{"compound": "Mo3I8", "space_group": "P21/c, No. 14", "method": "r2SCAN+rVV10", "ΔH_f [eV/atom]": -0.4}